Calculated properties

crystal	symmetry	case	method	remark	result
rhombohedral RbNaHg$_2$Br$_6$	R$\bar{3}$	-	DFT (r2SCAN)	doubtful: it includes the strain energy of another functional's geometry	formation enthalpy -1.18 eV atom⁻¹
orthorhombic Ni$_8$Sn$_2$Sb	Immm	-	hybrid DFT (HSE06)	-	electronic density of states near the Fermi level (within about 0.4 eV) 0.442 states/eV per atom
trigonal Sn$_3$S$_4$Se$_2$	P3m1	antimony atom occupying a selenium lattice site (Sb$_\text{Se}$) (site 1 of 2), x_Sb = 25%	rVV10	-	computed highest occupied to lowest unoccupied eigenvalue gap 0.000 eV
orthorhombic SnGeSi$_6$	Pmm2	neutral tin vacancy (V$_\text{Sn}$), 32-atom host supercell	MGGAC	doubtful	net magnetic moment of the simulation cell (spin only) 0.011 Bohr magnetons